Calculated properties

Calculations on Al located at the Σ5 (001) twist grain boundary of fcc Rh (substituting for Rh 1.1 Å from the boundary plane, one solute atom per 0.72 nm²) with r2SCAN (remark: this method missed its lab check) yield an impurity segregation energy with respect to the substitutional position in bulk Rh (negative = attractive) of -0.13 eV.
Calculations on Mo at the Rh(111)/TaN(0001) coincidence interface with Ta-terminated WC-type TaN (substituting on the most open Rh site, one solute atom per 1.00 nm², matched at 16:13 surface cells, rotated by 13.9°, TaN strained by 1.5% and 1.5%) with r2SCAN (remark: not checked against measurements; an idealized interface, with no sites tried inside the TaN) yield an impurity segregation energy with respect to the substitutional position in bulk Rh (negative = attractive) of 1.01 eV.